- Cr3Si (Pm-3n), antisite disorder, long-range order parameter 0.75, where 1 is ordered and 0 random, begun with parallel moments: GGA-PBEsol N(EF) 0.79 states/(eV atom), per-atom energy increase over the pristine crystal 0.126 eV atom⁻¹